Calculated properties

GaCo₂YSr₂O₇ [No. 46]; r2SCAN meta-GGA; slowest magnon speed: 6.8 km/s
AgPt₈Rh₂ [No. 12]; r2SCAN + SOC; orbital moments (spins along [0.33 0 1], Rh): 0.016 μB; orbital moments (spins along [0.33 0 1], Ag): -0.005 μB; orbital moments (spins along b, Rh): 0.020 μB; orbital moments (spins along b, Ag): -0.004 μB
AuMoZr₆ [No. 139]; r2SCAN meta-GGA; quadrupole coupling size (Au): 11.5 MHz; highest NQR line (Au): 5.73 MHz
Mg5Au4Al4 [I4/m], 197Au Mössbauer spectrum; r2SCAN meta-GGA; quadrupole splitting (Au): 0.40 mm/s; field gradient Vzz (Au): 3.63 ×10²¹ V/m²; field gradient's asymmetry (Au): 0.46
Pnma Cd2GeAs4(001) on Pnna GeAsSe(001); r2SCAN+rVV10 with HSE06 band edges; valence offset (film less substrate): 1.25 eV; conduction offset (film less substrate): -0.23 eV
CH5S [Cc]; r2SCAN+rVV10; daylight through a 10 nm film: 87 %
SnBi₄Te₇ [No. 164], electrons as charge carriers; HSE06 + SOC; highest power factor over relaxation time (with a coefficient of at least 100 microvolt per K, 300 K): 2.7 ×10¹⁰ W/(m K² s); highest power factor over relaxation time (with a coefficient of at least 100 microvolt per K, 600 K): 5.7 ×10¹⁰ W/(m K² s)
Ir₂MgThH₆ [No. 166]; r2SCAN meta-GGA; field gradient Vzz (Ir): -4.56 ×10²¹ V/m²; field gradient's asymmetry (Ir): 0.00; quadrupole coupling size (Ir): 90.0 MHz; highest NQR line (Ir): 45.0 MHz
AgPd₅Te [No. 123]; r2SCAN meta-GGA; width of hyperbolic range: 0.00 eV
IrRuBaO₆ [No. 149]; r2SCAN meta-GGA; rms displacement at 298 K (Ba, c): 0.085 Å; rms displacement at 298 K (Ba, perpendicular to c): 0.107 Å; rms displacement at 298 K (Ru, c): 0.085 Å; rms displacement at 298 K (Ru, perpendicular to c): 0.070 Å; rms displacement at 298 K (Ir, c): 0.083 Å; rms displacement at 298 K (Ir, perpendicular to c): 0.069 Å
tetragonal Ta₂Se(001) on orthorhombic ZrSi₂(010); r2SCAN+rVV10; work of separation: 1.33 J/m²; contact potential: -0.57 eV
MoFeNiPt [I-4m2]; r2SCAN + SOC; magnetic anisotropy constant: 0.28 MJ/m³; magnetic anisotropy energy: 0.093 meV per magnetic atom; magnetic anisotropy field: 1.3 T; magnetic hardness parameter: 1.10; bound on the energy product: 58 kJ/m³
InFeY [No. 12]; r2SCAN meta-GGA; Neel temperature: 567 K
MgCaLiSiN₃ [No. 12]; r2SCAN meta-GGA; electron polaron mass: 2.2 m_e
TiN(001)/AlPO₄(101̄2) (berlinite type) interface; r2SCAN+rVV10 with HSE06 band edges; electron barrier: 1.60 eV
Ir₂MoTi₃ [No. 123], 193Ir nuclear gamma resonance (NGR) spectrum; r2SCAN meta-GGA; quadrupole splitting (Ir): -3.01 mm/s; field gradient Vzz (Ir): -19.5 ×10²¹ V/m²; field gradient's asymmetry (Ir): 0.00
tetragonal LaOCl [P4/nmm], on the r2SCAN structure; G0W0 and the Bethe-Salpeter equation, for the lowest exciton, which may be dark or indirect; calculated optical gap: 5.91 eV
Ga₅Co₄V [No. 123]; r2SCAN + SOC; magnetic anisotropy constant: 0.24 MJ/m³; magnetic anisotropy energy: 0.037 meV per magnetic atom
Sb3Te [Cmcm]; r2SCAN+rVV10; lowest plasmon: 15.96 eV
RuMnO₄ [No. 109]; r2SCAN+U; field gradient Vzz (Mn): 2.63 ×10²¹ V/m²; field gradient's asymmetry (Mn): 0.96; quadrupole coupling size (Mn): 21.0 MHz; highest NQR line (Mn): 5.58 MHz; field gradient Vzz (Ru): 13.0 ×10²¹ V/m²; field gradient's asymmetry (Ru): 0.38
Ni₁₅FeGe₄ [No. 123]; r2SCAN + SOC; orbital moments (spins along c, Fe): 0.050 μB; orbital moments (spins along a, Fe): 0.048 μB
Au2Be [I4/mmm], 197Au Mössbauer spectrum; r2SCAN meta-GGA; quadrupole splitting (Au): 0.23 mm/s; field gradient Vzz (Au): 2.14 ×10²¹ V/m²; field gradient's asymmetry (Au): 0.00
Zn₃PtSc₄ [No. 47]; r2SCAN meta-GGA; field gradient Vzz (Pt): 11.5 ×10²¹ V/m²; field gradient's asymmetry (Pt): 0.28
CoMgSb [No. 129]; r2SCAN + SOC; orbital moments (spins along a, Co): 0.055 μB